Simulation summary

Crystal; Symmetry; Functional; Remark; Result
Na2Li4AcScP4; C2/m; r2SCAN+rVV10; -; harmonic average of the effective mass of holes over crystal directions 0.389 m0
Na2Ga2O2SSe; Pm; TASK; -; harmonic average of the effective mass of holes over crystal directions 0.708 m0
In3SiCN3; Pm; BLYP; -; harmonic average of the effective mass of holes over crystal directions 0.337 m0
CrCdGaF6; P312; DFT-r2SCAN; doubtful: two programs disagree under PBEsol; harmonic average of the effective mass of holes over crystal directions 2.063 m0
BaSr3Hf4O12; P4/mmm; MVS; doubtful; harmonic average of the effective mass of holes over crystal directions 1.413 m0
Rb2KTeH; P4/mmm; mTASK; -; harmonic average of the effective mass of holes over crystal directions 1.166 m0
B2CSe; I-42d; DFT-PBEsol; -; "harmonic average of the effective mass of holes over crystal directions 0.347 m0; VRH shear modulus G 183.8 GPa; Hill-averaged Young's modulus 421.9 GPa; elastic modulus C11 403.7 GPa; elastic modulus C12 73.50 GPa"
AgAlSO5; C2/c; r2SCAN+D3(BJ)-ATM; -; harmonic average of the effective mass of holes over crystal directions 4.009 m0
SrZnWO5; C2/c; r2SCAN+D3(BJ)-ATM; -; harmonic average of the effective mass of holes over crystal directions 1.054 m0
InGa3Bi4S4; P1; r2SCAN+D3(BJ); -; "harmonic average of the effective mass of holes over crystal directions 0.239 m0; highest Γ-point phonon frequency of the simulation cell 308.3 1/cm; mixing energy relative to InBiS and GaBiS in the C2/m structure 1.231 meV per atom"
MgCd5Se4Te2; P31m; DFT-PBEsol; -; "harmonic average of the effective mass of holes over crystal directions 0.217 m0; VRH shear modulus G 14.18 GPa; Hill-averaged Young's modulus 38.62 GPa; elastic modulus C11 66.56 GPa; elastic modulus C12 39.08 GPa"
Ba3MgC4N8; R-3m; DFT-PBEsol; -; "harmonic average of the effective mass of holes over crystal directions 1.068 m0; VRH shear modulus G 8.04 GPa; Hill-averaged Young's modulus 23.06 GPa; elastic modulus C11 83.92 GPa; elastic modulus C12 39.95 GPa; elastic modulus C13 43.79 GPa"